Calculations on WCoNi2 (No. 47) with rev-vdW-DF2 (remark: not the ground state) yield a total magnetic moment per atom of 0.00 μB/atom.
With DFT (PBEsol), we obtain for iron (Fe) (No. 225) (remark: doubtful) a total magnetic moment per atom of 0.39 μB/atom. Experiment gives Fe (bcc α) a saturation moment per atom of 2.2 μB.
With DFT (PBEsol), we obtain for Ti3CrCN3 (Cm) (-2% uniaxial strain along [001]) a total magnetic moment per atom of 0.19 μB/atom.
Calculations on CoPtAgAl (No. 216) with AM05 (remark: doubtful) yield a total magnetic moment per atom of 0.06 μB/atom.
Calculations on ScNiO3 (P4mm) (on the lattice of ScFeO3) with DFT (LDA) yield a total magnetic moment per atom of 0.21 μB/atom.
Calculations on Cu2CoMnO4 (I-4m2) with DFT (PBEsol) yield a total magnetic moment per atom of 0.57 μB/atom.
With DFT (PBEsol), we obtain for La2MnHfO6 (No. 123) (at 1.5 GPa) a total magnetic moment per atom of 0.26 μB/atom.
Calculations on TiCoNiAl (No. 99) with DFT (LDA) yield a total magnetic moment per atom of 0.00 μB/atom.
With revTPSS, we obtain for Zr2VPd3Si3 (No. 38) a total magnetic moment per atom of 0.11 μB/atom.
Calculations on MoIn4 (Immm) (at 2 GPa) with DFT (LDA) yield a total magnetic moment per atom of 0.14 μB/atom.
Calculations on NaPCrO4 (No. 148) with PBE+U yield a total magnetic moment per atom of 0.57 μB/atom.
With DFT (PBE), we obtain for Li3CoF6 (R-3) a total magnetic moment per atom of 0.20 μB/atom.
With DFT (r2SCAN), we obtain for Ru2Si (No. 194) a total magnetic moment per atom of 0.41 μB/atom.
Calculations on L12 Pd3Fe (Pm-3m) (+2.4% biaxial strain in the (001) plane) with PW91 yield a total magnetic moment per atom of 1.05 μB/atom. As measured, unstrained Pd3Fe (Cu3Au type, Pm-3m) has a saturation moment per atom of 1 μB (approximate value).
With DFT (PBE), we obtain for manganese selenide (MnSe) (No. 186) (remark: not the ground state) a total magnetic moment per atom of 2.50 μB/atom.
Calculations on NbTi3O8 (No. 12) (-1.2% uniaxial strain along [100]) with revPBE (remark: doubtful: the run may have ended in a false, metastable or unconverged electronic or spin state) yield a total magnetic moment per atom of 0.00 μB/atom.